Q: What does HSE06+SOC give for holes in C<sub>10</sub>H<sub>8</sub>CdN<sub>2</sub>O<sub>4</sub>S (P-42<sub>1</sub>m)?
A: The Seebeck coefficient at 300 K (doping 1e+18 per cm³) is 627 μV/K, the Seebeck coefficient at 300 K (doping 1e+19 per cm³) is 428 μV/K, the Seebeck coefficient at 300 K (doping 1e+20 per cm³) is 231 μV/K and the Seebeck coefficient at 300 K (doping 1e+21 per cm³) is 60 μV/K.

Q: What does HSE06+SOC give for holes in YAgS<sub>2</sub> (P3m1)?
A: The Seebeck coefficient at 300 K (doping 1e+18 per cm³) is 636 μV/K, the Seebeck coefficient at 300 K (doping 1e+19 per cm³) is 438 μV/K, the Seebeck coefficient at 300 K (doping 1e+20 per cm³) is 241 μV/K and the Seebeck coefficient at 300 K (doping 1e+21 per cm³) is 74 μV/K.

Q: What does HSE06+SOC give for holes in Zn<sub>3</sub>InAlO<sub>6</sub> (R3m)?
A: The Seebeck coefficient at 300 K (doping 1e+18 per cm³) is 637 μV/K, the Seebeck coefficient at 300 K (doping 1e+19 per cm³) is 439 μV/K, the Seebeck coefficient at 300 K (doping 1e+20 per cm³) is 241 μV/K and the Seebeck coefficient at 300 K (doping 1e+21 per cm³) is 58 μV/K.

Q: What does HSE06+SOC give for n-type carriers in YScO<sub>3</sub> (P6<sub>3</sub>/mmc)?
A: The Seebeck coefficient at 300 K (doping 1e+18 per cm³) is -631 μV/K, the Seebeck coefficient at 300 K (doping 1e+19 per cm³) is -433 μV/K, the Seebeck coefficient at 300 K (doping 1e+20 per cm³) is -235 μV/K and the Seebeck coefficient at 300 K (doping 1e+21 per cm³) is -58 μV/K.

Task: estimate the HSE06+SOC result for holes in NaGaGe<sub>2</sub>O<sub>6</sub> clinopyroxene.
Answer: Seebeck coefficient at 300 K (doping 1e+18 per cm³) 677 μV/K, Seebeck coefficient at 300 K (doping 1e+19 per cm³) 479 μV/K, Seebeck coefficient at 300 K (doping 1e+20 per cm³) 286 μV/K and Seebeck coefficient at 300 K (doping 1e+21 per cm³) 136 μV/K

Task: estimate the r2SCAN+SOC result for holes in Rb<sub>2</sub>SrP<sub>2</sub>O<sub>7</sub> (C2/c) (remark: The holes are so heavy that they may hop rather than move in bands, which the calculation assumes).
Answer: Seebeck coefficient at 300 K (doping 1e+18 per cm³) 709 μV/K, Seebeck coefficient at 300 K (doping 1e+19 per cm³) 511 μV/K, Seebeck coefficient at 300 K (doping 1e+20 per cm³) 315 μV/K and Seebeck coefficient at 300 K (doping 1e+21 per cm³) 140 μV/K

Q: What does r2SCAN+SOC give for n-type carriers in BaLaMgSbO<sub>6</sub> (F-43m) (remark: The electrons are so heavy that they may hop rather than move in bands, which the calculation assumes)?
A: The Seebeck coefficient at 300 K (doping 1e+18 per cm³) is -938 μV/K, the Seebeck coefficient at 300 K (doping 1e+19 per cm³) is -739 μV/K, the Seebeck coefficient at 300 K (doping 1e+20 per cm³) is -541 μV/K and the Seebeck coefficient at 300 K (doping 1e+21 per cm³) is -341 μV/K.

Q: What does HSE06+SOC give for holes in K<sub>3</sub>Nb<sub>3</sub>O<sub>6</sub>(BO<sub>3</sub>)<sub>2</sub> (P31m)?
A: The Seebeck coefficient at 300 K (doping 1e+18 per cm³) is 750 μV/K, the Seebeck coefficient at 300 K (doping 1e+19 per cm³) is 552 μV/K, the Seebeck coefficient at 300 K (doping 1e+20 per cm³) is 355 μV/K and the Seebeck coefficient at 300 K (doping 1e+21 per cm³) is 168 μV/K.

Q: What does HSE06+SOC give for electrons in LiYSiO4 (P21/c)?
A: The Seebeck coefficient at 300 K (doping 1e+18 per cm³) is -422 μV/K, the Seebeck coefficient at 300 K (doping 1e+19 per cm³) is -230 μV/K and the Seebeck coefficient at 300 K (doping 1e+20 per cm³) is -79 μV/K.

Task: estimate the HSE06+SOC result for n-type carriers in NbTe<sub>4</sub> (P4/mcc).
Answer: Seebeck coefficient at 300 K (doping 1e+18 per cm³) -7 μV/K, Seebeck coefficient at 300 K (doping 1e+19 per cm³) -7 μV/K, Seebeck coefficient at 300 K (doping 1e+20 per cm³) -6 μV/K and Seebeck coefficient at 300 K (doping 1e+21 per cm³) -5 μV/K

Q: What does HSE06+SOC give for n-type carriers in orthorhombic BaSiO<sub>3</sub>?
A: The Seebeck coefficient at 300 K (doping 1e+18 per cm³) is -386 μV/K, the Seebeck coefficient at 300 K (doping 1e+19 per cm³) is -197 μV/K and the Seebeck coefficient at 300 K (doping 1e+20 per cm³) is -60 μV/K.

Task: estimate the HSE06+SOC result for electrons in CaBeB2O5 (P21/c).
Answer: Seebeck coefficient at 300 K (doping 1e+18 per cm³) -460 μV/K, Seebeck coefficient at 300 K (doping 1e+19 per cm³) -264 μV/K, Seebeck coefficient at 300 K (doping 1e+20 per cm³) -98 μV/K and Seebeck coefficient at 300 K (doping 1e+21 per cm³) -33 μV/K